Computed values

Formula & Symmetry & Theory & Result \\
\hline
KTlHg$_{2}$Sb$_{2}$ & P$\bar{3}$m1, trigonal & MACE-MPA-0+D3(BJ) (machine-learned potential) & Voigt–Reuss–Hill shear modulus 10.72 GPa; polycrystalline Young's modulus (Hill) 27.97 GPa; elastic constant C$_{11}$ 63.69 GPa; elastic constant C$_{12}$ 34.99 GPa; elastic constant C$_{13}$ 20.92 GPa; elastic constant C$_{33}$ 15.88 GPa \\
Bi4Sb2Se3 & P-3m1 & MACE-MPA-0+D3(BJ) (machine-learned potential) & Voigt–Reuss–Hill shear modulus 15.88 GPa; polycrystalline Young's modulus (Hill) 42.13 GPa; elastic constant C$_{11}$ 72.72 GPa; elastic constant C$_{12}$ 33.72 GPa; elastic constant C$_{13}$ 31.90 GPa; elastic constant C$_{33}$ 41.59 GPa \\
Pt$_{2}$Pd$_{2}$Fe$_{5}$ & C2/m, monoclinic & MACE-MPA-0 (machine-learned potential) & Voigt–Reuss–Hill shear modulus 59.58 GPa; polycrystalline Young's modulus (Hill) 160.2 GPa; Poisson's ratio ν$_{H}$ in the Hill approximation 0.344; longitudinal wave speed c$_{L}$ in a polycrystal 4.623 km s⁻¹; speed of sound (shear waves, polycrystal) 2.252 km s⁻¹; Debye temperature derived from elastic moduli 313.6 K \\
ordered Cd$_{2}$Sn$_{0.5}$Si$_{0.5}$O$_{4}$ & P2/m, monoclinic & MACE-MPA-0 (machine-learned potential) & Voigt–Reuss–Hill shear modulus 45.41 GPa; polycrystalline Young's modulus (Hill) 122.8 GPa; Poisson's ratio ν$_{H}$ in the Hill approximation 0.353; longitudinal wave speed c$_{L}$ in a polycrystal 5.347 km s⁻¹; speed of sound (shear waves, polycrystal) 2.550 km s⁻¹; Debye temperature derived from elastic moduli 369.9 K \\